We ran r²SCAN+U on MnSbO4 [I41md] and found that its bulk modulus is 203 GPa.

When the point defect Ag_Hf in ferroelectric orthorhombic HfO2 (in the growth that favours it most) is calculated with r²SCAN with HSE06 band edges, the defect formation energy ΔHD,q (q = +1, EF = EV) is 3.11 eV, the defect formation energy ΔHD,q (q = -1, EF = EV) is 5.21 eV, the defect formation energy ΔHD,q (q = -2, EF = EV) is 7.27 eV and the defect formation energy ΔHD,q (q = -3, EF = EV) is 10.32 eV.

When Co on Ca's site in SrCaNF [R3m] (in the growth that favours it most) is calculated with r²SCAN with HSE06 band edges, the defect formation energy ΔHD,q (q = -3, EF = EV) is 10.77 eV.

When Fr2AgNiF6 [I4/mmm] is calculated with r²SCAN+U shifted to the HSE06 gap, the direct contribution to the absorption coefficient at 589 nm is 18 per μm.

When the 197Au Mössbauer spectrum of CaAuZn11 [C2/m] is calculated with DFT-r2SCAN, the quadrupole splitting ΔEQ of Au is -0.31 mm/s, the principal EFG component Vzz at the Au site is -2.90 ×10²¹ V/m² and the asymmetry parameter of the electric field gradient at Au is 0.35.

When V3Pt5 [P4/mmm] is calculated with DFT-r2SCAN, the net magnetization is 0.00 Bohr magnetons per atom.

When mobile electrons in LaAuSb2 [P4/nmm] is calculated with HSE06 + spin-orbit coupling, the Seebeck coefficient (1e+18 cm⁻³ doping, 300 K) is -12 μV/K, the Seebeck coefficient (1e+19 cm⁻³ doping, 300 K) is -12 μV/K and the Seebeck coefficient (1e+20 cm⁻³ doping, 300 K) is -10 μV/K.

When BaAu2Zn [R-3m] is calculated with DFT-r2SCAN, the Au quadrupolar coupling constant CQ (absolute value) is 305 MHz and the highest Au NQR frequency is 153 MHz.

We ran r²SCAN0 on rhombohedral GeTe and found that its single-crystal elastic constant C33 is 27.3 GPa, its single-crystal elastic constant C44 is 29.3 GPa and its single-crystal elastic constant C66 is 35.9 GPa.

We ran r²SCAN+rVV10 on K2NpSnCl8 [P2/m] and found that its first-neighbor distance r(Np–Cl) is 2.59 Å, its first-neighbor distance r(Sn–Cl) is 2.68 Å and its first-neighbor distance r(K–Cl) is 2.98 Å.

We ran DFT-r2SCAN on CaY3Ir [P21/m] and found that its principal EFG component Vzz at the Ir site is -24.1 ×10²¹ V/m² and its asymmetry parameter of the electric field gradient at Ir is 0.42.

When VCrPt2 [Cmmm] is calculated with DFT-r2SCAN, the principal EFG component Vzz at the Pt site is 3.54 ×10²¹ V/m² and the asymmetry parameter of the electric field gradient at Pt is 0.04.